Computed values

orthorhombic ZrMo₂ReS₈ (Pmm2, no. 25), In_Mo center (site 2 of 2), 1 in 4 / vdW-DF-cx (remark: doubtful: it includes the strain energy of another functional's geometry) / energy of substitution: 3.4 eV
trigonal Ta₂Sn₂S₇Se (P3m1, no. 156), As_S center (site 1 of 7), 1 in 28 / optB88-vdW / N(E) within ~0.4 eV of EF: 0.336 states/eV per atom
tetragonal LaCu₄P₃ (P4/mmm, no. 123), Oᵢ× center, 32-atom cell / DFT (r2SCAN) / N(E) within ~0.4 eV of EF: 0.342 states/eV per atom
orthorhombic TiRu₃Al₂ (Cmmm, no. 65), (010) face, 6.3 Å film / DFT (PBEsol) / specific surface energy: 2.5 J/m2
Y2CrMnO6 (P21/c), (010) surface, 11.3 Å film / DFT (r2SCAN) (remark: not the ground state) / specific surface energy: 1.4 J/m2
orthorhombic ZnSiO₃ (Pnc2, no. 30), (010) face, 14.4 Å film / vdW-DF3-opt2 / E_vac − E_VBM: 7.0 eV
tetragonal SrGaAlSe₄ (P4/nbm, no. 125), (101) face, 12.0 Å film / DFT (r2SCAN) / calculated direct gap Eg,dir: 2.338 eV
rhombohedral SnGe₁₁ (R3, no. 146), Ge_Sn× center, 48-atom cell, Sn-rich / DFT (r2SCAN) / E_f: -0.2 eV
β-Al2TiO5 (Cmcm) / DFT (LDA) / calculated largest Eg near the Fermi energy: 3.066 eV / calculated E_LUMO − E_HOMO: 3.066 eV
monoclinic CuZrF₆ (C2/m, no. 12), (001) face, 12.4 Å film / DFT (r2SCAN) / EA: 7.2 eV
α-Sn, Re substituting for Sn, 1 in 32 / PET-OMat-S (machine-learned potential) / energy of substitution: 3.6 eV
monoclinic Sr₂P₂O₇ (C2/m, no. 12), (110) face, 17.0 Å film / N12 / calculated direct gap Eg,dir: 4.016 eV
Au13Cu2 (P-1) / hybrid DFT (HSE06) / N(E) within ~0.4 eV of EF: 0.229 states/eV per atom
tetragonal UCoGa₅ (P4/mmm, no. 123), Ir_Co center, 1 in 4 / PET-OMat-S (machine-learned potential) / energy of substitution: -0.8 eV
monoclinic Na₂GeSe₃ (P2₁/c, no. 14), S_Se center (site 2 of 3), 1 in 12 / vdW-DF3-opt2 (remark: doubtful: it includes the strain energy of another functional's geometry) / energy of substitution: -0.3 eV
orthorhombic Sc₃Pt₂Al (Immm, no. 71), (100) face, 7.1 Å film / DFT (LDA) / workfunction: 3.7 eV
tetragonal Cs₂NiH₄ (I4/mmm, no. 139), (100) face, 9.1 Å film / HSEsol / EA: 1.6 eV
trigonal In₆PAs₂Sb₃ (P3m1, no. 156) / DFT (r2SCAN) / unit cell dimension a: 4.453 Å / cell parameter along the c axis: 21.89 Å
rhombohedral Hf₂Ta₂C₃ (R3m, no. 160), (112̄0) face, 4.8 Å film / DFT (r2SCAN) / workfunction: 3.6 eV
tetragonal CaCu₂Al₂ (P4/nmm, no. 129), (100) face, 4.1 Å film / DFT (PBEsol) (remark: doubtful) / N(E) within ~0.2 eV of EF: 0.589 states/eV per atom
Zr2InN (P63/mmc), W substituting for Zr, 1 in 16 / DFT (PBEsol) / N(E) within ~0.4 eV of EF: 0.419 states/eV per atom
tetragonal Pd₅SnSe₂ (I4/mmm, no. 139), 2D form, 2 layers / BEEF-vdW / workfunction: 5.2 eV
orthorhombic AgGaS₂ (Pna2₁, no. 33), (010) face, 11.9 Å film / HISS / E_vac − E_VBM: 7.0 eV
L21 TiCo₂Al, Y_Ti center, 1 in 8 / OFR2 / N(E) within ~0.4 eV of EF: 0.415 states/eV per atom / spin polarisation near the Fermi level: 79.19 % / total spin moment per cell: 7 μ_B / max. atomic spin moment ms: 0.626 μ_B
tetragonal MgPt₂Al (P4/mmm, no. 123), (110) face, 4.1 Å film / optB88-vdW / N(E) within ~0.2 eV of EF: 0.422 states/eV per atom
scheelite SmVO₄ / r²SCAN-L / magnetization M: 0.8 μB per atom
BaNiSi (P4/nmm) / DFT (r2SCAN) / unit cell dimension a: 4.039 Å / cell parameter along the c axis: 9.977 Å / ρ: 4.572 g/cc / mean NN distance: 2.638 Å / shortest interatomic distance d_min: 2.277 Å
tetragonal Ba₂TiRuO₆ (P4/mmm, no. 123), Ti_Ba× center, 30-atom cell, from the pure elements / DFT (r2SCAN) / E_f: 2.2 eV
rhombohedral SrAu₄CuGa₂ (R3̄m, no. 166) / DFT (PBEsol) / N(E) within ~0.2 eV of EF: 0.391 states/eV per atom / VRH shear modulus G: 24.88 GPa / modulus of elasticity (Hill average): 67.94 GPa / elastic stiffness coefficient c11: 151.8 GPa / elastic stiffness coefficient c12: 82.88 GPa / elastic stiffness coefficient c13: 57.55 GPa
cubic HfGe (Fm3̄m, no. 225), Al_Ge center, 1 in 16 / N12 / energy of substitution: 1.5 eV
monoclinic Sn₅Se₅S (C2/m, no. 12), (100) face, 6.1 Å film / DFT (r2SCAN) / specific surface energy: 0.6 J/m2
triclinic ScInF₄ (P1̄, no. 2) / GAM / calculated largest Eg near the Fermi energy: 2.742 eV / calculated E_LUMO − E_HOMO: 2.742 eV